c-silicon, bismuth–sulfur complex (Bi_Si–S_Si), lowest-energy configuration for each charge state
functional: HSE06
remark: a charge isn't stable at this strain
Ev-referenced +1/0 charge-state transition energy at +2% biaxial strain in the (001) plane, most favourable orientation: 0.802 eV